Nb2BaCsS6 in P-3m1, #164 by DFT-r2SCAN => magnetic moment per atom 0.00 μB/atom
Be2MgP2 in P-3m1, #164 by LAK => magnetic moment per atom 0.00 μB/atom